V_O defect in amorphous InGaZnO₄ with a low density of 5.24 g/cm³, simulation cell of 168 atoms, sample ID 4 by HISS + transition-state theory with r2SCAN prefactors (remark: a learned potential made the glass; not checked against measurements) => log10 of the defect's diffusivity in cm²/s (at 100 °C, Fermi level at the conduction band minimum, with trapping at charge 0) -28.9, log10 of the defect's diffusivity in cm²/s (at 200 °C, Fermi level at the conduction band minimum, with trapping at charge 0) -22.9, log10 of the defect's diffusivity in cm²/s (at 300 °C, Fermi level at the conduction band minimum, with trapping at charge 0) -19.2, log10 of the defect's diffusivity in cm²/s (at 400 °C, Fermi level at the conduction band minimum, with trapping at charge 0) -16.7